First-principles data

Q: What does PBEsol give for MgZnO2 in P3m1?
A: The softest optical mode frequency at q = 0 (negative if unstable) is 131.1 cm-1, the average electronic part of the relative permittivity is 3.804 and the mean long-wavelength refractive index is 1.950.

Task: estimate the PET-OMAD-S (machine-learned potential) result for Mg2HgSe2S in Cmc21.
Answer: softest optical mode frequency at q = 0 (negative if unstable) 25.82 cm-1